Simulation summary

We ran DFT-HSE06 on Ba4Mg2AsO5 (C2) (close pair) (remark: doubtful: it includes the strain energy of another functional's geometry) and found that its pair interaction energy (negative = attractive) is -3.733 eV.

When the (010) CdBe2Se3 surface (Fdd2, no. 43) (film thickness 11.6 Å) is calculated with PBEsol+D3, the calculated Eg^dir is 2.352 eV.